DFT results

According to GGA-PBE, Na3AgLi4S4 in P-43m has a hole conductivity effective mass (directional harmonic mean) of 0.816 m0, a modulus of rigidity (Hill average) of 13.53 GPa, an E_VRH of 36.26 GPa, a max. Γ phonon freq. (computed cell) of 341.9 cm-1, a ΔE_mix vs. F-43m NaLiS and F-43m AgLiS of 3.159 meV per atom and a ν_VRH of 0.340. According to PET-OMat-S (machine-learned potential), TaMo in Cmmm has a mean atomic volume of 17 A^3/atom. At the GGA-PBE level, the (10-10) surface plane of TaCu in R-3m (5.6 Å film) shows a density of states N(E) averaged over approximately EF ± 0.2 eV of 0.876 states/eV per atom. At the GGA-PBEsol level, the (001) surface plane of β-Co (5.2 Å film) shows a magnetic moment of 1.8 μB per atom. At the HSE level, the (11-20) surface plane of HgZnSeTe in P3m1 (8.6 Å film) shows a valence band maximum below the vacuum level of 5.9 eV. According to rev-vdW-DF2, a 2D sheet of alpha-MoO3 (2 layers) has a hole conductivity effective mass (directional harmonic mean) of 1.195 m0. At the r2SCAN+rVV10 level, neutral H in an interstitial position in BaMn2Sb2 in I4/mmm (25-atom cell) shows a total spin magnetic moment of the cell of 1 Bohr magnetons and a highest spin moment of any atom of 4.156 Bohr magnetons. At the GGA-PBEsol level, a W-for-Ta substitution (site 1 of 3) in Zr2Ta5C7 in P-1 (1 in 10) shows a ΔE_sub of 1.7 eV. According to HSE06@PBE, Zn2SeTe in R3m has a theoretical minimum vertical band gap of 1.258 eV. Experiment gives ZnSe0.5Te0.5 (alloy, F-43m) a band gap of 2.3 eV. At the SevenNet-0 (machine-learned potential) level, the (100) surface plane of Bi2O2S in I4/mmm (7.6 Å film) shows a surface energy per unit area of 0.3 J m⁻². According to r2SCAN+rVV10, an As-for-Se substitution in TaSe2 in P63/mmc (1 in 16) (remark: doubtful: the cell isn't fully relaxed) has a density of states N(E) averaged over approximately EF ± 0.4 eV of 0.608 states/eV per atom. At the r²SCAN level, the (100) surface plane of ZrTiO4 in I-4m2 (7.8 Å film) shows a valence band maximum below the vacuum level of 7.1 eV. At the GGA-PBE level, the (110) surface plane of WGeSi in I4mm (9.2 Å film) shows a density of states N(E) averaged over approximately EF ± 0.2 eV of 0.590 states/eV per atom. At the optB86b-vdW level, a 2D sheet of PbSiAs2 in R3m (2 layers) (remark: doubtful) shows a workfunction of 3.9 eV. According to r2SCAN0, a neutral missing Te atom in PbSnSTe in R3m (28-atom cell) has a total spin magnetic moment of the cell of 0.000 Bohr magnetons and a highest spin moment of any atom of 0.000 Bohr magnetons. At the GGA-PBE level, the (110) surface plane of HfSnO4 in I41md (9.6 Å film) shows a valence band maximum below the vacuum level of 7.8 eV.